We ran hybrid DFT (HSE06) on Y13Ir3O24 [R-3] and found that its volume is 13.9 Å^3/atom.
When Co5Ga2C [Cmmm] is calculated with DFT (r2SCAN), the volume is 10.9 Å^3/atom.
When Hf4InGaN2 [Pmmn] is calculated with DFT (r2SCAN), the volume is 16.1 Å^3/atom.
When IrCuGa3 [P3m1] is calculated with DFT (r2SCAN), the volume is 15.5 Å^3/atom.